[DFT-PBEsol] Ta₄W₅Mo in P4/mmm, Zr_Ta defect (site 1 of 2), 1/16 substitution: mean density of states in a window of roughly ±0.4 eV centred on E_F = 0.612 states/eV per atom
[DFT-r2SCAN] TiV₅ in Cmmm: mean density of states in a window of roughly ±0.2 eV centred on E_F = 1.611 states/eV per atom
[DFT (LDA)] MoIrSi in Pnma: mean density of states in a window of roughly ±0.4 eV centred on E_F = 0.710 states/eV per atom
[SOGGA11] Cu₃Nb₂O₈ in P1̄, Ti_Nb defect, 1/4 substitution (remark: not the ground state; doubtful: it includes the strain energy of another functional's geometry): substitutional energy = 1.04 eV
[HSE06+D3] Nb2W2O11 in R-3m: volume per atom = 15.6 Å³ per atom
[LAK] (001) RuSeTe surface in P2₁3, thickness t = 12.3 Å: computed smallest direct gap = 1.062 eV
[HSE12s] Co₂HfCSi in Cmcm, neutral Oᵢ defect, 30 atoms per supercell: mean density of states in a window of roughly ±0.4 eV centred on E_F = 0.433 states/eV per atom
[DFT-r2SCAN] (100) Cd₅S₂Te₃ surface in Imm2, thickness t = 6.6 Å: EA = 3.75 eV
[DFT (LDA)] CdHg₂STe₂ in Cmc2₁ (remark: doubtful: it includes the strain energy of another functional's geometry): formation enthalpy = -0.27 eV per atom
[DFT-HSE06] Cs₂AgAuCl₅F in Fmm2: volume per atom = 30.5 Å³ per atom
[MS-B86bl] TiNb₃S₆ in P6₃22: mean density of states in a window of roughly ±0.4 eV centred on E_F = 0.282 states/eV per atom, spin polarization near the Fermi level = 84.48 %, maximum atom-resolved spin moment = 0.832 μB
[r2SCAN+D4] BaAu₈Cu₄ in C2/m, neutral Au_Cu defect, 26 atoms per supercell (remark: doubtful): mean density of states in a window of roughly ±0.4 eV centred on E_F = 0.239 states/eV per atom
[PET-OMat-S (machine-learned potential)] (112̄0) MgScS₂ surface in R3̄m, thickness t = 3.6 Å: surface formation energy = 0.77 J/m2
[DFT-PBEsol] Cu4SnSiTe6 in Cm: mean density of states in a window of roughly ±0.4 eV centred on E_F = 0.205 states/eV per atom, formation energy referenced to the Imm2 phases of Cu₂SnTe₃ and Cu₂SiTe₃ = 3.405 meV/atom
[PBEsol+D3(BJ)] SrCaGa₄ in F4̄3m (remark: doubtful): mean density of states in a window of roughly ±0.4 eV centred on E_F = 0.547 states/eV per atom
[DFT (LDA)] Al₂SSe₂ in Imm2: m_h* (harmonic average over directions) = 1.213 m_0
[DFT-r2SCAN] Mg₂Cd₂Se₃Te in C2: formation enthalpy = -1.03 eV per atom
[PET-OMAD-S (machine-learned potential)] YGa₆Al in P4/mmm, neutral Cᵢ defect, pure-element reservoirs, 64-atom supercell: formation energy = 1.49 eV
[GFN1-xTB (tight binding)] Ti₄SiN₃ in P6₃/mmc: B_0 = 202 GPa
[DFT-PBEsol] InSe, film with its surfaces parallel to the (001) planes, ~9 Å thick, outermost In replaced by Pb: mean density of states in a window of roughly ±0.2 eV centred on E_F = 0.298 states/eV per atom
[rVV10] ScTaO₄ in P2/m, ultrathin sheet, 2L: freestanding-film absorptance A(589 nm) = 0.000 %, freestanding-film absorptance A(193 nm) = 12.34 %
[DFT-PBEsol] YCuSi in P63/mmc, (11-20) surface, 10.2 Å film: computed electronic band gap = 0.00 eV
[DFT-HSE06] (101̄1) V₂WMo₂ surface in R3̄m, thickness t = 3.6 Å (remark: doubtful: it includes the strain energy of another functional's geometry): surface formation energy = 3.27 J/m2
[rVV10] PtTa₂S₆ in C2/m: computed electronic band gap = 0.00 eV
[DFT-PBEsol] Au₅CuBi₄ in I4: C33 = 135.3 GPa, C44 = 16.70 GPa, Poisson's ratio ν_H in the Hill approximation = 0.391, polycrystalline P-wave velocity = 2.954 km/s, aggregate shear-wave velocity V_S = 1.252 km/s, Θ_D (elastic) = 150.4 K
[SCAN+rVV10] HfSn₃S₅Se₃ in Pm, ultrathin sheet, number of layers: 1: ionization energy = 6.32 eV
[HSE06+D3(BJ)] RhNi₃Se₈ in P3̄m1, ultrathin sheet, 2L: mean density of states in a window of roughly ±0.2 eV centred on E_F = 0.210 states/eV per atom
[DFT-HSE06] AgTl2AsSe4 in P1, neutral As-on-Se antisite (site 3 of 4), 32-atom cell, from the pure elements (remark: doubtful: it includes the strain energy of another functional's geometry): formation energy = 1.13 eV
[SOGGA] RuIrNi₂Al₄ in R3̄m (remark: doubtful: it includes the strain energy of another functional's geometry): formation enthalpy = -0.71 eV per atom
[r2SCAN+rVV10] alpha-PbO2 in Pbcn, Fe substituting for Pb, 1 in 8: total magnetization of the cell = 3.969 μB, maximum atom-resolved spin moment = 3.185 μB
[BEEF-vdW] SrLa4Se5 in I4/mmm, (110) surface, 12.1 Å film: work function Φ = 2.65 eV
[r2SCAN+D3(BJ)-ATM] In₃Ga₄P₅As₂ in Cm, neutral Fᵢ defect, 42 atoms per supercell: computed HOMO-LUMO energy gap ΔE_HL = 0.000 eV